Within r²SCAN, carborundum [Cm] is found to have a minimum distance from Si to any other atom of 1.864 Å.
Within GGA-PBEsol, SiGe [Cm] is found to have a minimum distance from Si to any other atom of 2.352 Å.
SiO2 [C2] was studied in GGA-PBEsol, where its minimum distance from Si to any other atom equals 1.611 Å.